DFT results

[PBEsol] Hf2InN [R-3m]: minimum optical phonon frequency ω_min at the Γ point (imaginary modes negative) = 83.46 cm⁻¹, phonon contribution to the basal-plane electrical resistivity at 300 K = 20.83 uOhm cm, 300 K lattice-scattering resistivity along c = 24.22 uOhm cm, λ_e-ph = 0.344, conduction-electron mean free path at 300 K = 8.815 nm
[r2SCAN] LaSc5O9 [Cm, No. 8], under uniaxial strain of -0.8% in the [010] direction: minimum optical phonon frequency ω_min at the Γ point (imaginary modes negative) = 97.90 cm⁻¹, orientationally averaged electronic relative permittivity ε_r,∞ = 4.621, direction-averaged n(0) = 2.150
[LDA] InAlPBi [P-4m2, No. 115]: minimum optical phonon frequency ω_min at the Γ point (imaginary modes negative) = 29.60 cm⁻¹
[r2SCAN] Ba2CuO2F [R-3m, No. 166], (0001) biaxial strain, ε = +2%: minimum optical phonon frequency ω_min at the Γ point (imaginary modes negative) = 53.68 cm⁻¹, orientationally averaged electronic relative permittivity ε_r,∞ = 3.500, direction-averaged n(0) = 1.871, birefringence n_∥ − n_⊥ relative to the optic axis = -0.122
[r2SCAN] Hg3SeTe2 [P-4m2, No. 115]: minimum optical phonon frequency ω_min at the Γ point (imaginary modes negative) = 11.85 cm⁻¹
[PBEsol] BaTiAs2 [P6_3/mmc, No. 194], in the unit cell of BaHfAs2: minimum optical phonon frequency ω_min at the Γ point (imaginary modes negative) = 58.99 cm⁻¹
[PET-OMat-S (machine-learned potential)] CoPdGe4 [R-3m, No. 166], (0001) biaxial strain, ε = -2%: minimum optical phonon frequency ω_min at the Γ point (imaginary modes negative) = 69.88 cm⁻¹
[SevenNet-0 (machine-learned potential)] ZrPd2P2 [P-3m1]: minimum optical phonon frequency ω_min at the Γ point (imaginary modes negative) = 90.81 cm⁻¹
[PBEsol] Sr4Sb2O [I4mm]: minimum optical phonon frequency ω_min at the Γ point (imaginary modes negative) = 67.75 cm⁻¹
[r2SCAN] AuMg5 [P-62m, No. 189]: minimum optical phonon frequency ω_min at the Γ point (imaginary modes negative) = 80.16 cm⁻¹
[EAM (force field)] Ti2AgAl3 [R-3m, No. 166] (remark: doubtful: it relaxed to a cell whose proportions differ from the given one's by over 8%): minimum optical phonon frequency ω_min at the Γ point (imaginary modes negative) = -70.72 cm⁻¹
[r2SCAN] Ba2Br5 [Ibam, No. 72]: minimum optical phonon frequency ω_min at the Γ point (imaginary modes negative) = 38.79 cm⁻¹
[HSEsol] BaMnSb [P4/nmm, No. 129] (remark: not the ground state): minimum optical phonon frequency ω_min at the Γ point (imaginary modes negative) = 62.21 cm⁻¹
[MACE-MPA-0 (machine-learned potential)] BaPb2SnTe4 [P4/mmm]: minimum optical phonon frequency ω_min at the Γ point (imaginary modes negative) = -59.92 cm⁻¹
[PBEsol] niobium monoselenide [P6_3/mmc, No. 194]: minimum optical phonon frequency ω_min at the Γ point (imaginary modes negative) = 137.9 cm⁻¹
[PBEsol] BaHfBi2 [R-3m, No. 166], (0001) biaxial strain, ε = -2%: minimum optical phonon frequency ω_min at the Γ point (imaginary modes negative) = 73.57 cm⁻¹
[CHGNet 0.3.0 (machine-learned potential)] Sc3NiCu2 [Cmmm, No. 65]: minimum optical phonon frequency ω_min at the Γ point (imaginary modes negative) = 27.66 cm⁻¹
[optB88-vdW] In4BiSb3 [P-43m, No. 215], under uniaxial strain of +0.8% in the [001] direction: minimum optical phonon frequency ω_min at the Γ point (imaginary modes negative) = 22.68 cm⁻¹
[PBEsol] HfZr2Pd [P4/mmm, No. 123]: minimum optical phonon frequency ω_min at the Γ point (imaginary modes negative) = 92.03 cm⁻¹, phonon contribution to the basal-plane electrical resistivity at 300 K = 33.40 uOhm cm, 300 K lattice-scattering resistivity along c = 39.23 uOhm cm, λ_e-ph = 0.565, conduction-electron mean free path at 300 K = 3.789 nm
[LDA] ordered PbS0.5Se0.5 [I4_1/amd, No. 141], at p = 3 GPa: minimum optical phonon frequency ω_min at the Γ point (imaginary modes negative) = 38.99 cm⁻¹
[HSE06] K2HgF5 [P4/mmm]: minimum optical phonon frequency ω_min at the Γ point (imaginary modes negative) = -61.64 cm⁻¹
[rVV10] InGaS3 [Cmc2_1, No. 36], (010) biaxial strain, ε = +0.75%: minimum optical phonon frequency ω_min at the Γ point (imaginary modes negative) = 39.81 cm⁻¹
[PET-OMAD-S (machine-learned potential)] ordered Cs1.5K0.5Te [P-4m2, No. 115]: minimum optical phonon frequency ω_min at the Γ point (imaginary modes negative) = 35.68 cm⁻¹
[PET-MAD-S 1.6 (machine-learned potential)] Ta3Ir5 [Amm2]: minimum optical phonon frequency ω_min at the Γ point (imaginary modes negative) = 72.28 cm⁻¹